Simulation summary

the Pt(001)/P4mm-PbTiO3(001)/Pt(001) junction in short circuit (17 cation planes thick, ending in PbO, fcc Pt strained to fit the film, abrupt single-domain model, with Sr in place of all the outermost cations at its top interface) was studied in PBEsol on r2SCAN+rVV10 geometries (remark: not checked against measurements; carriers spilled into the film in r2SCAN+rVV10, so barriers and fields reflect a pinned band edge, not the interface; such voltages were far off in lab checks, mostly with the wrong sign), where its top-minus-bottom electron barrier asymmetry at D = 0, expressed as a voltage equals -0.44 V.

an orthorhombic (Pca2_1) Hf0.5Zr0.5O2(001) ferroelectric capacitor with Mo(110) electrodes at zero bias (8 cation planes thick, ordered alloy, bcc Mo strained to fit the film, abrupt single-domain model, polarization counted from cubic fluorite, with Ti in place of all the outermost cations at its top interface) was studied in LDA on r2SCAN+rVV10 geometries (remark: not checked against measurements; such voltages were far off in lab checks, mostly with the wrong sign), where its top-minus-bottom electron barrier asymmetry at D = 0, expressed as a voltage equals 0.03 V.

a parallel-plate capacitor of wurtzite-type Al0.67Sc0.33N(0001) with both Al(111) plates grounded (8 cation planes thick, ordered alloy with zigzag chains of the rarer cation, fcc Al strained to fit the film, abrupt single-domain model, with 1/3 N removed for each outermost cation at its top interface) was studied in RPBE on r2SCAN+rVV10 geometries (remark: not checked against measurements; an electrode reconstructed; such voltages were far off in lab checks, mostly with the wrong sign), where its top-minus-bottom electron barrier asymmetry at D = 0, expressed as a voltage equals -0.32 V.

Within RPBE on r2SCAN+rVV10 geometries, an orthorhombic (Pca2_1) Hf0.5Zr0.5O2(001) ferroelectric capacitor with W(110) electrodes at zero bias (8 cation planes thick, ordered alloy, bcc W strained to fit the film, abrupt single-domain model, polarization counted from cubic fluorite, with Al in place of all the outermost cations and 1/2 O removed for each outermost cation at its top interface) (remark: not checked against measurements; such voltages were far off in lab checks, mostly with the wrong sign) is found to have a top-minus-bottom electron barrier asymmetry at D = 0, expressed as a voltage of 0.17 V.

an orthorhombic (Pca2_1) Hf0.5Zr0.5O2(111) ferroelectric capacitor with Ru(0001) electrodes at zero bias (6 cation planes thick, ordered alloy, hcp Ru strained to fit the film, abrupt single-domain model, polarization counted from cubic fluorite, with La in place of all the outermost cations and 1/2 O removed for each outermost cation at its top interface) was studied in RPBE on r2SCAN+rVV10 geometries (remark: not checked against measurements; such voltages were far off in lab checks, mostly with the wrong sign), where its top-minus-bottom electron barrier asymmetry at D = 0, expressed as a voltage equals 0.47 V.

Within TASK on r2SCAN+rVV10 geometries, a shorted capacitor of tetragonal (P4mm) BaTiO3 (001) between RuO2-ended SrRuO3(001) electrodes (17 cation planes thick, ending in BaO, cubic perovskite SrRuO3 strained to fit the film, abrupt single-domain model, with Sr in place of all the outermost cations at its top interface) (remark: not checked against measurements; sensitive to spin; such voltages were far off in lab checks, mostly with the wrong sign) is found to have a top-minus-bottom electron barrier asymmetry at D = 0, expressed as a voltage of 0.07 V.

Within PBEsol on r2SCAN+rVV10 geometries, tetragonal-phase (P4mm) PbTiO3(001) with SrO-terminated SrRuO3(001) top and bottom contacts shorted together (17 cation planes thick, ending in TiO2, cubic perovskite SrRuO3 strained to fit the film, abrupt single-domain model, with Hf in place of all the outermost cations at its top interface) (remark: not checked against measurements; sensitive to spin; a band edge is near the Fermi level in r2SCAN+rVV10, so carriers may spill into the film; carriers spilled into the film in r2SCAN+rVV10, so barriers and fields reflect a pinned band edge, not the interface; such voltages were far off in lab checks, mostly with the wrong sign) is found to have a top-minus-bottom electron barrier asymmetry at D = 0, expressed as a voltage of -0.19 V.

a shorted capacitor of tetragonal (P4mm) PbTiO3 (001) between Pd(001) electrodes (16 cation planes thick, ending in TiO2 below and PbO above, fcc Pd strained to fit the film, abrupt single-domain model) was studied in TASK on r2SCAN+rVV10 geometries (remark: not checked against measurements; carriers spilled into the film in r2SCAN+rVV10, so barriers and fields reflect a pinned band edge, not the interface; such voltages were far off in lab checks, mostly with the wrong sign), where its top-minus-bottom electron barrier asymmetry at D = 0, expressed as a voltage equals 0.81 V.